With PET-OMAD-S+D3(BJ) (machine-learned potential), we obtain for Cd3Hg3Mg2S8 (No. 16) a Hill shear modulus of 15.49 GPa, a Hill Young's modulus E_H of 42.97 GPa, a Voigt-Reuss-Hill Poisson ratio ν_VRH of 0.387, a longitudinal sound speed in the polycrystalline material of 3.916 km/s, a polycrystalline shear wave velocity of 1.684 km/s and a Debye temperature from elastic wave velocities of 197.4 K.

With DFT-PBE, we obtain for Ag2CoCu5 (No. 156) (-0.75% uniaxial strain along [1-100]) a mean atomic volume of 13 Å³/atom.

Calculations on a sheet of Sb2SeTe2 (+3% biaxial strain in its plane) with PBE+D3 (remark: doubtful) yield a conduction band minimum below the vacuum level of 5.1 eV.

With DFT (LDA), we obtain for ordered Sn0.25Ge0.75Br2 (No. 187) a calculated E_g^dir of 2.176 eV.